Calculated properties

Calculations on AgAuAl2S4 (space group I-4) with PET-MAD-S 1.6+D3(BJ) (machine-learned potential) (remark: doubtful: the cell and its end members may not have kept one structure) yield an energy of mixing from AgAlS2 and AuAlS2 in the I-42d structure of -0.655 meV/atom.